Simulation summary

compound  symmetry  case  functional  remark  result
Zr2Sn2SSe7  Cm  biaxially strained by -1.5% in the (100) plane  PBE+D3(BJ)  doubtful  density of states within about 0.4 eV of the Fermi level 0.228 states/eV per atom
FeAl4O7  Cmcm  -  PBE+U  -  lattice constant a 12.78 Å; lattice constant b 7.377 Å; lattice constant c 6.016 Å